Simulation summary

Q: What does GW (G0W0@r2SCAN) give for a neutral vacant hydrogen site (site 1 of 2) in K4H3Cl (Cmmm) (48-atom cell)?
A: The calculated electronic gap between occupied and empty levels is 2.872 eV.

Q: What does PBEsol+DMFT give for the neutral titanium self-interstitial in Ni2TiHfGe4 (P4mm) (32-atom cell)?
A: The maximum PM-phase persistent d-shell moment is 0.156 μ_B and the largest instantaneous d-shell moment m_inst is 1.655 μ_B.

Q: What does r2SCAN+D3(BJ)-ATM give for tellurium substituting for bromine in PdSe6Br2 (P-1) (1 in 6)?
A: The net magnetic moment of the simulation cell (spin only) is 1 μ_B and the maximum spin magnetic moment on a single atom is 0.275 μ_B.

Task: estimate the DFT-PBEsol result for a (10-10)-oriented surface of Al3RuSc2 (P6_3/mmc) (13.7 Å film).
Answer: D(E) averaged from about 0.2 eV below to about 0.2 eV above E_F 0.780 states/eV per atom

Task: estimate the DFT-PBEsol result for InAgAu (I4mm).
Answer: ΔE_f -0.12 eV/atom

Task: estimate the r2SCAN+D4 result for a (110)-oriented surface of ZnCu4La5 (P4/mmm) (5.1 Å film).
Answer: WF 2.67 eV

Task: estimate the HISS result for a (100)-oriented surface of CuYOSe (P4/nmm) (5.8 Å film).
Answer: calculated E_gap 1.46 eV
In the lab, bulk CuYOSe (P4/nmm) shows an optical gap of 2.58 eV (polycrystal, bulk).

Q: What does PBEsol+DMFT give for the (100) surface of TiVN (P4/nmm) (6.0 Å film)?
A: The calculated E_gap is 0.00 eV.

Q: What does r2SCAN50 give for the neutral antimony self-interstitial in AlIn7As3Sb5 (P3m1) (48-atom cell)?
A: The calculated electronic gap between occupied and empty levels is 0.000 eV.

Task: estimate the r2SCAN+rVV10 result for HfSi3O8 (Immm).
Answer: hole effective mass m_h* harmonically averaged over directions 1.546 mₑ

Task: estimate the PET-OMat-S (machine-learned potential) result for Al2Ir2La (P4/nmm).
Answer: lowest zone-centre optic mode frequency (negative when imaginary) 41.84 cm⁻¹

Task: estimate the r2SCAN+SOC result for a (001)-oriented surface of Pd4BaB (Pnma) (11.9 Å film).
Answer: D(E) averaged from about 0.2 eV below to about 0.2 eV above E_F 0.249 states/eV per atom